Q: What does r2SCAN on HSE06 geometries give for a gallium–boron defect pair (GaSi–BSi) in silicon-I (charge -1, spin 1/2, about C3v symmetry, nucleus: Si with 3 Si at 2.34 to 2.37 Å and 1 Ga at 2.43 Å, 3.96 Å from the atom with the most spin, mean of 3 alike) (remark: probably depends on the cell's size; the isotropic part lacks core polarization)?
A: The isotropic part of the ²⁹Si hyperfine tensor is -4.08 MHz and the silicon-29 dipolar hyperfine coupling constant (A∥ − A_iso)/2 is -2.46 MHz.

Q: What does HSE06 hybrid DFT give for nickel replacing silicon (NiSi) in 4H-silicon carbide (4H polytype, charge -2, spin 1, on the hexagonal site of Si, about C3v symmetry, nucleus: Si with 4 C at 1.83 to 1.91 Å, 3.06 Å from the atom with the most spin, mean of 6 alike) (remark: the isotropic part lacks core polarization)?
A: The isotropic part of the ²⁹Si hyperfine tensor is -0.47 MHz and the silicon-29 dipolar hyperfine coupling constant (A∥ − A_iso)/2 is 0.30 MHz.

Q: What does r2SCAN on HSE06 geometries give for Ge on N's site in beta-Si3N4 (space group P63/m) (charge 0, spin 1/2, on the N site with 3 Si at a mean 1.73 Å, about C3h symmetry, nucleus: Si with 4 N at 1.71 to 1.74 Å, 4.4 Å from the atom with the most spin, mean of 6 alike) (remark: this charge is never the stable one; the isotropic part lacks core polarization)?
A: The isotropic part of the ²⁹Si hyperfine tensor is -4.49 MHz and the silicon-29 dipolar hyperfine coupling constant (A∥ − A_iso)/2 is -0.50 MHz.

Task: estimate the HSE06 hybrid DFT result for a lithium–vacancy defect pair (Li_{i}–V_{Si}) in alpha-quartz silica (charge -2, spin 1/2, about C1 symmetry, nucleus: Si with 4 O at 1.59 to 1.65 Å, 3.59 Å from the atom with the most spin) (remark: HSE06, which gave the structure, may spread the hole too far; the isotropic part lacks core polarization).
Answer: isotropic part of the ²⁹Si hyperfine tensor 0.37 MHz and silicon-29 dipolar hyperfine coupling constant (A∥ − A_iso)/2 -3.48 MHz